First-principles data

With r²SCAN, we obtain for HfMoTiZn in F$\bar{4}$3m, #216 a ρ$_{calc}$ of 9.569 g/cm3, an average nearest-neighbor distance ⟨d$_{NN}$⟩ of 2.796 Å, a lattice parameter a of 6.456 Å and a mean distance d$_{avg}$ of the 8 nearest atoms from the Zn site of 2.796 Å.
With HSE06, we obtain for AuIn$_{2}$Pd in P$\bar{3}$m1, #164 a calculated E$_{gap}$ of 0.00 eV.
Calculations on HfO$_{2}$Sn$_{3}$Zr$_{4}$ in Fmmm, #69 with r²SCAN (remark: without LO-TO splitting) yield a highest Γ-point phonon frequency of 528 cm^-1.
With PBEsol, we obtain for Al$_{7}$Ru in P2/m, #10 a mean density of states in a window of roughly ±0.2 eV centred on E$_{F}$ of 0.388 states/eV per atom, a Voigt–Reuss–Hill shear modulus of 46.20 GPa, an E$_{Hill}$ of 121.5 GPa, a Poisson's ratio (Voigt–Reuss–Hill average) of 0.315, a speed of sound (longitudinal, polycrystalline) of 6.585 km/s and a v$_{t}$ (polycrystal) of 3.424 km/s.
With r²SCAN+rVV10, we obtain for Mg$_{3}$S$_{5}$Se$_{2}$Zn$_{4}$ in R3m, #160 a mean atomic volume of 21.6 Å³/atom.
With SevenNet-0+D3(BJ) (machine-learned potential), we obtain for MgCdZn2Te4 in Cm a θ$_{D}$ from elastic constants of 164.2 K.
With MACE-MPA-0 (machine-learned potential), we obtain for As$_{2}$La$_{3}$P in P$\bar{3}$m1, #164 a bulk modulus K of 64 GPa.
With HISS+SOC, we obtain for ScZr3 in P-6m2 a mean atomic volume of 24.1 Å³/atom.
With r²SCAN, we obtain for ordered Mg$_{0.8}$Hg$_{0.2}$Te in R3m, #160 (remark: without LO-TO splitting) a highest Γ-point phonon frequency of 278 cm^-1.
Calculations on AlBaMg in I4/mmm, #139 ([110] axis strained by +2%, remaining dimensions unchanged) with PBEsol yield a mean density of states in a window of roughly ±0.2 eV centred on E$_{F}$ of 0.707 states/eV per atom, a strain energy per atom of 1.975 meV per atom and a uniaxial stress (+ tensile, − compressive) of 1.017 GPa.
With rVV10, we obtain for CuSnS3 in R-3 (-0.75% uniaxial strain along [0001]) a lowest zone-center optical phonon frequency (negative if imaginary) of 54.35 cm^-1.
Calculations on Ag$_{2}$BGaSe$_{4}$ in I$\bar{4}$, #82 with PBEsol (remark: doubtful) yield a mean electronic dielectric constant ε$_{∞}$ of 9.774 and an isotropically averaged refractive index n(λ → ∞) of 3.126.